| formula | symmetry | case | theory | result |
|---|---|---|---|---|
| Fe2S3 | R-3c | +1.6% biaxial strain in the (0001) plane, other dimensions held | DFT-PBE | average distance from each atom to its closest neighbor 2.269 Å; smallest first-neighbour distance of iron 2.269 Å; maximum distance from Fe to its first-shell neighbors 2.286 Å |
| Ti3Nb5N8 | P2/m | -3% [010] uniaxial strain, lateral dimensions fixed | DFT-PBEsol | average distance from each atom to its closest neighbor 2.107 Å; smallest first-neighbour distance of niobium 2.145 Å; maximum distance from Nb to its first-shell neighbors 2.209 Å |
| ordered In0.5Ga0.5P | Cm | +1% (001) biaxial strain, out-of-plane dimension fixed | DFT-PBEsol | average distance from each atom to its closest neighbor 2.414 Å; smallest first-neighbour distance of indium 2.522 Å; maximum distance from In to its first-shell neighbors 2.579 Å |
| 1T-PtSe2 | - | -3% (0001) biaxial strain, out-of-plane dimension fixed | PBE+D3(BJ) | average distance from each atom to its closest neighbor 2.496 Å; smallest first-neighbour distance of platinum 2.496 Å; maximum distance from Pt to its first-shell neighbors 2.496 Å |
| SnCd2Se3 | P-3m1 | in the unit cell of Pb2SnSe3 | DFT-PBE | average distance from each atom to its closest neighbor 3.064 Å; average distance from the Cd site to its 6 nearest neighbors 3.046 Å |
| PtRh | R-3m | applied [0001]–[11-20] shear of +2.25% | DFT-PBEsol | average distance from each atom to its closest neighbor 2.695 Å; smallest first-neighbour distance of rhodium 2.695 Å; maximum distance from Rh to its first-shell neighbors 2.745 Å |
| AlPt3 | Pm-3m | in the unit cell of Pt3Ga | DFT-PBE | average distance from each atom to its closest neighbor 2.787 Å; average distance from the Al site to its 12 nearest neighbors 2.787 Å |
| NbVSe4 | - | ultrathin sheet | DFT (LDA) | average distance from each atom to its closest neighbor 2.482 Å; thickness between the outermost atoms 3.321 Å; a-axis length 3.318 Å; b-axis lattice constant 5.744 Å; average distance from the Se site to its 3 nearest neighbors 2.509 Å |